DFT results

With hybrid DFT (HSE06), we obtain for La6Au3Cd2Cu10Sn9 [C2] (middle one of the dopant pairs) (remark: doubtful: it includes the strain energy of another functional's geometry) a pair binding energy (negative = bound) of -0.064 eV.
Calculations on PtAg2Cu3 [R3m] with DFT (r2SCAN) yield a calculated band gap Eg of 0.0 eV.
Calculations on a gold-for-mercury substitution (Au_Hg) (site 3 of 4) in CdHg2Te3 [P3m1] (1 in every 12 substituted) with SevenNet-l3i5 (machine-learned potential) yield a substitution energy E_sub of 0.2 eV.
With DFT (r2SCAN), we obtain for BaMgAg [Pnma] a mean density of states in a window of roughly ±0.4 eV centred on EF of 0.656 states/eV per atom.
With vdW-DF2, we obtain for a neutral strontium vacancy (V_Sr) (14-fold site) in Sr5Ge2Sb [Fmmm] (32-atom cell, μi = μi(pure element)) (remark: doubtful: it includes the strain energy of another functional's geometry) a formation energy of 0.7 eV.
Calculations on a neutral sulfur vacancy (V_S) (site 1 of 3) in Cd3Hg3S5Te [Cm] (supercell size: 36 atoms) with hybrid DFT (HSE06) yield a calculated width of the largest electronic gap close to EF of 1.570 eV and a calculated occupied-unoccupied gap of 1.570 eV.
With DFT-PBEsol, we obtain for CsCl-type ScAu a mean density of states in a window of roughly ±0.2 eV centred on EF of 0.766 states/eV per atom and a ⟨vF⟩ of 5.172 10⁵ m/s.
With DFT (r2SCAN), we obtain for an YPdGa(001) slab [Pnma] (thickness t = 7.5 Å) a nearest-neighbor distance averaged over all atoms of 2.660 Å, a distance between the top and bottom atomic planes of the slab of 6.370 Å and a smallest interatomic separation of 2.525 Å.
With DFT-PBEsol, we obtain for a film with its surfaces parallel to the (110) planes of YScCu (ca. 12 Å thick, in the ordered crystal's own setting, outermost Cu sites occupied by Zn) a nearest-neighbor distance averaged over all atoms of 2.797 Å, a thickness excluding van der Waals radii of 9.407 Å and a first-neighbor distance from a substitutional site to the film's host atoms of 2.795 Å.
Calculations on a film with its surfaces parallel to the (10-10) planes of GdPdSb (thickness ~8 Å, Au replacing the outermost Pd atoms) with HSE03 yield a work function φ of 4.7 eV.
Calculations on I substituting for Se in Y8SiSe3S4 [R-3m] (1 in 6) with DFT (r2SCAN) yield a substitution energy E_sub of 2.5 eV.
With DFT-PBEsol, we obtain for the (100) surface of CuAuSn [I4/mmm] (6.1 Å film) a specific surface energy of 1.0 J m⁻².
Calculations on Ta3NbNi16Al4 [P-43m] with r2SCAN+rVV10 yield a heat of formation of -0.3 eV atom⁻¹.
Calculations on a chlorine-for-tellurium substitution (Cl_Te) in Hf5Te4 [I4/m] (1 in every 12 substituted) with optPBE-vdW yield a mean density of states in a window of roughly ±0.4 eV centred on EF of 0.571 states/eV per atom.
Calculations on an In3Ga2Sn2(100) slab [C2/m] (thickness t = 15.3 Å) with DFT (r2SCAN) (remark: doubtful) yield a mean density of states in a window of roughly ±0.2 eV centred on EF of 0.368 states/eV per atom.
With hybrid DFT (HSE06), we obtain for a Pd5Se(010) slab [C2/m] (thickness t = 6.5 Å) a work function φ of 5.1 eV.
With DFT-PBEsol, we obtain for a cadmium-for-palladium substitution (Cd_Pd) in PdAuAgIn [I-4m2] (20% Cd substitution) a mean density of states in a window of roughly ±0.4 eV centred on EF of 0.336 states/eV per atom.
With GW (G₀W₀@HSE06), we obtain for Pt substituting for Li in RbLiCrO4 [P63] (1 in 6) a calculated width of the largest electronic gap close to EF of 4.020 eV and a calculated occupied-unoccupied gap of 4.020 eV.
With DFT (LDA), we obtain for a freestanding sheet of VTeSe4 [C2/m] (N = 4 layers) a net magnetization of 0.2 μB per atom.
With PET-OMat-S (machine-learned potential), we obtain for PtCuAl [F-43m] a volume per atom of 17 Å3/atom.
Calculations on AlIn3Ga6P10 [P1] with hybrid DFT (HSE06) yield a volume per atom of 22 Å3/atom.
With DFT (r2SCAN), we obtain for In5As2P2Sb [P1] a heat of formation of -0.3 eV atom⁻¹.
With DFT-PBEsol, we obtain for a TiWB2(010) slab [Pmc21] (thickness t = 9.0 Å) a specific surface energy of 4.4 J m⁻².
Calculations on Co5Al5Ga [Imm2] with MACE-MPA-0 (machine-learned potential) yield a volume per atom of 12 Å3/atom.
Calculations on Pd2AgSb [Fm-3m] with mBEEF yield a mean density of states in a window of roughly ±0.2 eV centred on EF of 0.457 states/eV per atom and a ⟨vF⟩ of 6.921 10⁵ m/s.
With DFT (r2SCAN), we obtain for a CaMn4Ge6(001) slab [I-42m] (thickness t = 13.1 Å) (remark: doubtful) a work function φ of 4.7 eV.
Calculations on a neutral francium vacancy (V_Fr) in Fr2AgF6 [Fm-3m] (supercell size: 36 atoms) with DFT (r2SCAN) (remark: doubtful: the average over energy may be far from the value at the Fermi level itself, and can even change the other way) yield a mean density of states in a window of roughly ±0.4 eV centred on EF of 0.626 states/eV per atom.
Calculations on an In5AlAs6(10-10) slab [P31m] (thickness t = 12.7 Å) with mTASK yield an electron affinity of 3.3 eV.
With DFT-PBEsol, we obtain for Ta4W3Ru [Pmmm] a mean density of states in a window of roughly ±0.4 eV centred on EF of 0.492 states/eV per atom.
With hybrid DFT (HSE06), we obtain for a CsNa2H2F(010) slab [Immm] (thickness t = 11.5 Å) a calculated band gap Eg of 3.8 eV.
With PBEsol+D3, we obtain for Ga3Al3Sb2PAs3 [Cm] a calculated min. direct gap of 1.009 eV.
With hybrid DFT (HSE06), we obtain for Ca2PtO4 [Pbam] a calculated min. direct gap of 3.262 eV.